Computed values

| Compound | Space group | Theory | Remark | Highest Γ-point phonon frequency [cm-1] |
|---|---|---|---|---|
| ScInAl$_{2}$Se$_{6}$ | R3, rhombohedral | GGA-PBEsol | without LO-TO splitting | 307 |